When Mo((CH3)3CN)2Cl2 adsorbed on Mo(110) precovered with 2.3 (CH3)3CN per nm² (lateral cell area: 1.75 nm²) is calculated with RPBE//rev-vdW-DF2 (remark: the same calculation in rev-vdW-DF2 missed its lab check on clean surfaces; it may split as it lands), the adsorption energy (negative values indicate binding) is 1.66 eV.
We ran optB88-vdW//rev-vdW-DF2 on Ru(C6H6)(chd) adsorbed on Ru(10-15) precovered with 5.9 CO per nm² (1.69 nm² cell, chd: 1,3-cyclohexadiene) (remark: the same calculation in rev-vdW-DF2 missed its lab check on clean surfaces; an adsorbate's ring lies on the surface, and has nearly left its metal) and found that its adsorption energy (negative values indicate binding) is -3.84 eV.
We ran RPBE//rev-vdW-DF2 on CO adsorbed on Rh(211) precovered with 9.4 CO per nm² (1.07 nm² cell) (remark: the same calculation in rev-vdW-DF2 missed its lab check on clean surfaces) and found that its adsorption energy (negative values indicate binding) is -0.76 eV and its shift in adsorption energy vs. the clean surface (positive if weaker) is 1.00 eV.